Calculated properties

hydroxylated α-Al2O3(0001) (15.3 bridging OH/nm²), Si atom (in a molecule with no bond to the surface; bonded to 3 O and C) of intact adsorbed SiPh(OMe)3, at a coverage of 0.73/nm²
functional: PBEsol ΔSCF on r²SCAN+rVV10 geometries
remark: not checked against measurements
core-level Si 2p3/2 binding-energy shift relative to Si bonded to 3 O and C in gaseous SiPh(OMe)3: -0.20 eV

α-cristobalite SiO2(101) surface with 4.9 single silanol groups per nm², Si atom (in C3H9O2Si; bonded to 2 O and C, and to O of the surface) of the adsorbed product of the step O-H* + SiMe(OMe)3 → O-SiMe(OMe)2* + MeOH, at a coverage of 0.61/nm²
functional: PBEsol ΔSCF on r²SCAN+rVV10 geometries
remark: not checked against measurements; the product may have lower forms
core-level Si 2p3/2 binding-energy shift (relative to Si bonded to 3 O and C in gaseous SiMe(OMe)3): 0.80 eV

clean (100) facet of the cubic polymorph of TaN (distorted structure), Si atom (bonded to 3 Cl, and to Ta of the surface) of intact adsorbed Si2Cl6, at a coverage of 0.65/nm²
functional: r²SCAN ΔSCF on r²SCAN+rVV10 geometries
remark: not checked against measurements; the thin slab distorts; the surface is metastable, as it has a lower form; partly dissociated, with a bond stretched by over 18%; the slab is probably too thin, so it may be 0.4 eV off
Si 2p3/2 binding energy shift with respect to Si bound to 3 Cl and another Si in gaseous Si2Cl6 (adsorbate-free surface's work function added): -3.88 eV
initial-state contribution to the Si 2p3/2 core-level shift relative to Si bonded to 3 Cl and Si in gas-phase Si2Cl6 (work function of the adsorbate-free surface added): -1.07 eV
Si 2p3/2 binding-energy shift due to final-state screening (relative to Si with bonds to 3 Cl and Si in Si2Cl6 vapour, after adding the adsorbate-free surface's work function): -2.81 eV

gaseous hydroxytrimethylsilane (SiMe3(OH)), Si atom (bonded to O and 3 C), single molecule in vacuum
functional: CCSD(T) with a fixed core hole on r²SCAN+rVV10 geometries
XPS chemical shift of Si 2p3/2 vs. Si bonded to 4 H in SiH4(g): -0.63 eV